DFT results

amorphous mixed oxide of indium, gallium and zinc in the atomic proportions 2:1:2, O atom (bonded to 1 In, 1 Ga and 1 Zn at 1.89 to 2.10 Å), defect-free, quenched sample 2 by HSE06 on r²SCAN geometries (remark: such values missed their lab check; a learned potential made the glass) => ¹⁷O QCC (C_Q) 5.81 MHz
Cl replacing Si at the (112)[1-10] STGB in C11b MoSi2, one solute atom per 0.82 nm² by RPBE (remark: not checked against measurements) => impurity segregation energy at the most favourable site with respect to a substitutional lattice site in bulk MoSi2 (negative = exothermic) -1.04 eV
amorphous InGaZnO4 (cooled at 270 K/ps), O atom (neighbours Ga at 1.85 Å (which has 4 O), Ga at 1.87 Å (3 O), Zn at 1.99 Å (4 O); 2.69 Å from the defect) at an O vacancy (charge +1; the missing O was bonded to 1 In, 1 Ga and 2 Zn; nearest metals Ga at 1.8 Å, In at 2.1 Å, Zn at 2.3 Å, Zn at 2.5 Å and In at 3.6 Å) by HSE06 on r²SCAN geometries (remark: not checked against measurements; a learned potential made the glass; this form is never the stable one in HSE06) => isotropic component of the ¹⁷O hyperfine tensor -41.5 MHz, smallest-magnitude ¹⁷O A-tensor principal component -33.7 MHz, ¹⁷O hyperfine tensor eigenvalue of second-largest magnitude -33.9 MHz, principal ¹⁷O HFCC (largest in magnitude) -57.0 MHz
aqueous deprotonation step [MoO3(H3SiO4)]⁻ → [MoO3(H2SiO4)]²⁻ + H⁺, ligand, in any protonation state: silicate by PBE0-D3(BJ)/SMD//B3LYP-D4 with 12 explicit outer waters (remark: the same calculation in ωB97M-V/SMD missed its lab check; the method's mean absolute error on like measurements is 2.2 log units) => pK_a at 25 °C 10.1
the reaction cyclo[C(CHC)CH(O)CHCCHCH]* + O* → cyclo[C(CHC)CH(O)CHCCCH]* + OH* on Ru(10-11) by RPBE//rev-vdW-DF2 => activation energy Ea (reference: reactants adsorbed separately) 2.05 eV
gaseous AlEt, name: ethylaluminium by r²SCAN-D4//ωB97X-D3(BJ) (remark: this method's mean absolute error is over its lab check's limit) => first vertical ionization energy 7.35 eV
the gas-phase dissociative ionization e⁻ + CoBr(CO)3 → CoBr(CO)2⁺ + CO + 2 e⁻ by B2GP-PLYP-D3(BJ)//ωB97X-D3(BJ) (remark: not checked against measurements; a ground state's spin is unsure) => reaction threshold energy from thermochemistry at 0 K 10.08 eV
gas-phase dissociation TaO(OMe)2⁻ → TaO(OMe)⁻ + OCH3 by ωB97M-V//ωB97X-D3(BJ) (remark: not checked against measurements) => D(0 K) 4.89 eV